{"formula": "AlN(0001) with every outermost Al atom capped, 75% by NH₂ and 25% by NH₃", "case": "reaction Ru(PhEt)(Et-chd) → Ru(PhEt)* + Et-chd (Ru(PhEt)(Et-chd) = (1-ethyl-1,4-cyclohexadiene)(ethylbenzene)ruthenium), simulation cell cross-section 1.00 nm²", "xc": "HSE06-D3(BJ)//r2SCAN+rVV10", "remark": "not checked against measurements; the polar slab has an unscreened field; the product isn't quite the equation's", "reaction energy (from the separated reactants to the separated products) [eV]": 1.40}
{"formula": "SiH₄* + I* → SiH₃* + HI* on the Si-terminated TiSi(210) surface (b < c < a)", "xc": "rev-vdW-DF2", "remark": "not checked against measurements", "reaction energy (each species adsorbed separately) [eV]": 1.09}
{"formula": "OH-terminated amorphous Al₂O₃ (7.2 OH nm⁻²)", "case": "reaction Mo(CO)6 → Mo(CO)5* + CO at a full inhibitor layer of hexanethiol (bound by HexSH + OH* → C6H13S* + H2O; 4.5 per nm²), less one molecule per cell,, simulation cell cross-section 1.11 nm²", "xc": "r2SCAN+rVV10", "remark": "not checked against measurements; one patch of a glass that a learned potential made; the slab has a lower form", "reaction energy (from the separated reactants to the separated products) [eV]": 0.98}
{"formula": "the reaction CH3N(CH3)CH2CH2NCH3* → CH3N(CH3)CH2CHNCH3* + H* on Si-terminated CoSi2(111)", "xc": "r2SCAN+rVV10//rev-vdW-DF2", "remark": "not checked against measurements", "reaction energy (each species adsorbed separately) [eV]": 0.09}